Q: What does MACE-MPA-0 (machine-learned potential) give for a gallium-for-silicon substitution (GaSi) in Sn3Ge8Si (P3m1, #156) (1 in 4)?
A: The substitution energy is -0.2 eV.

Q: What does HSE give for a bismuth-for-selenium substitution (BiSe) (4-fold site) in Cr4TiSe8 (P-3m1, #164) (1 in 16)?
A: The substitution energy is 1.9 eV.

Task: estimate the PET-OMAD-S (machine-learned potential) result for Ga substituting for Sb in chalcostibite CuSbS2 (Pnma) (1 in 8).
Answer: substitution energy -0.4 eV

Task: estimate the MACE-MPA-0+D3(BJ) (machine-learned potential) result for a bismuth-for-phosphorus substitution (BiP) (site 2 of 2) in Nb2AsP (C2, #5) (1 in 9).
Answer: substitution energy 3.3 eV